GGA-PBEsol run on monolayer of SnS-type SnSiSe2 whose upper sublayer holds Si and Se and whose lower sublayer holds Sn and Se, optimized after seeding polar displacements (remark: not checked against measurements; another form is lower than the polar one) finished: effective charge from the dipole moment per metal atom divided by its polar displacement = 5.2 e